B2 IrAl (space group Pm-3m)
functional: SCAN
remark: doubtful
DOS near EF (about ±0.4 eV): 0.219 states/eV per atom

tetragonal AlVO4 (aluminium orthovanadate) (space group I-4m2, No. 119), (100)-oriented surface, t_film = 5.5 Å
functional: PBE
E_vac − E_CBM: 6.54 eV

1T-stannic selenide, 2D form, 2L
functional: HSE06@PBE
E_vac − E_CBM: 5.11 eV
measured: SnSe2 (P-3m1): electron affinity = 5.18 eV (n-type)

trigonal ordered Al1.5Ga0.5NP (space group P3m1, No. 156)
functional: PBEsol
calculated band-gap energy: 0.00 eV

orthorhombic Mn2FeGe(100) surface (space group Ama2, No. 40), t_film = 6.2 Å
functional: PBE
DOS near EF (about ±0.2 eV): 1.117 states/eV per atom
spin polarisation of the electronic states near the Fermi level: -6.67 %
highest spin magnetic moment among all atomic sites: 2.621 Bohr magnetons

orthorhombic lanthanum orthotantalate(010) surface, t_film = 22.5 Å
functional: PBE
E_vac − E_CBM: 2.76 eV

B2 BeNi(110) surface, t_film = 9.1 Å
functional: vdW-DF-cx
DOS near EF (about ±0.2 eV): 0.429 states/eV per atom

trigonal GeC5(11-20) surface (space group P3m1, No. 156), t_film = 5.5 Å
functional: SevenNet-0 (machine-learned potential)
γ_surf: -1.95 J m⁻²